Computed values

Cs2SrPbF6 (Fm-3m) / DFT (PBE) / bulk elastic modulus 39 GPa
Ni2AsBi (P-6m2) / PET-OMat-S (machine-learned potential) / bulk elastic modulus 107 GPa
Sn3GeS7Se (P3m1) / PET-OMAD-S+D3(BJ) (machine-learned potential) / bulk elastic modulus 46 GPa
BaAg2TiSe4 (I222) / PET-MAD-S 1.6 (machine-learned potential) / bulk elastic modulus 36 GPa
cubic antiperovskite Ca3NSb / WC / bulk elastic modulus 64 GPa
PbCdTe2 (R-3m) / MACE-MPA-0 (machine-learned potential) / bulk elastic modulus 42 GPa
Mg8S6TeSe (Pm) / MACE-MPA-0 (machine-learned potential) / bulk elastic modulus 49 GPa
B4AlAs5 (Imm2) / PET-OMAD-S (machine-learned potential) / bulk elastic modulus 114 GPa
Ge7C (P-43m) / PET-OMat-S (machine-learned potential) / bulk elastic modulus 70 GPa
In4GaAs4Sb (R3m) / PET-OMAD-S (machine-learned potential) / bulk elastic modulus 53 GPa
ordered Sb2S1.5Te1.5 (C2/m) / PET-OMat-S (machine-learned potential) (remark: doubtful: it relaxed to a cell whose proportions differ from the given one's by over 8%) / bulk elastic modulus 9 GPa
HfZrGe2O8 (I-4) / MACE-MPA-0 (machine-learned potential) / bulk elastic modulus 210 GPa
CdHg3Zn2Te6 (P1) / PET-MAD-S 1.6 (machine-learned potential) / bulk elastic modulus 42 GPa
Na3LiBrCl3 (R3m) / PET-OMat-S (machine-learned potential) / bulk elastic modulus 17 GPa
V2NbBC2 (P3m1) / MACE-MPA-0 (machine-learned potential) / bulk elastic modulus 297 GPa
ScInSi2O7 (C2) / SevenNet-0 (machine-learned potential) / bulk elastic modulus 150 GPa